First-principles data

wurtzite GaN [P63mc], Mn on Ga's site, charge +2, spin 1, about C3v symmetry, nucleus: Ga with 4 N at 1.94 to 1.96 Å, 5.53 Å from the atom with the most spin, mean of 6 alike / r2SCAN on HSE06 geometries / ⁶⁹Ga quadrupole coupling constant 4.80 MHz / spin density integrated over the atom's Voronoi cell 0.000 electrons
β-gallia, Ge–vacancy complex (Ge_Ga–V_Ga), charge 0, spin 1, on the Ga site with 4 O at a mean 1.84 Å and the Ga site with 4 O at a mean 1.84 Å, about C2h symmetry, nucleus: Ga with 6 O at 1.92 to 2.08 Å, 1.98 Å from the atom with the most spin, mean of 4 alike / r2SCAN on HSE06 geometries / ⁶⁹Ga quadrupole coupling constant 10.9 MHz / spin density integrated over the atom's Voronoi cell -0.007 electrons
indium gallium zinc oxide [#10], Zn antisite on the Ga site, Ga and Zn ordered in rows, charge +1, spin 1, about Cs symmetry, nucleus: Ga with 5 O at 1.85 to 2.15 Å, 1.93 Å from the atom with the most spin, mean of 2 alike / PBEsol on HSE06 geometries (remark: the sign means little, as η is near 1) / ⁶⁹Ga quadrupole coupling constant 11.4 MHz